Simulation summary

LaBiScAlO6 in I-4
functional: DFT (PBEsol)
remark: doubtful: the cell and its end members may not have kept one structure
ΔH_mix relative to La₂ScAlO₆ (I4/m) and Bi₂ScAlO₆ (I4/m): -1.736 meV/atom